Calculated properties

Crystal & Space group & Functional & Result \\
\hline
NaCa2YO4 & I4/mmm & r2SCAN & energy above the lowest-energy combination of other phases 9 meV atom⁻¹ \\
LaSnTe3 & P4/nmm & r²SCAN+rVV10 & energy above the lowest-energy combination of other phases 28 meV atom⁻¹; DOS at EF 0.18 per eV per atom \\
LiCrGeO4 & Pmc21 & r²SCAN+U & energy above the lowest-energy combination of other phases 39 meV atom⁻¹ \\
KTl2InCl4 & Imm2 & r²SCAN+rVV10 & energy above the lowest-energy combination of other phases 36 meV atom⁻¹ \\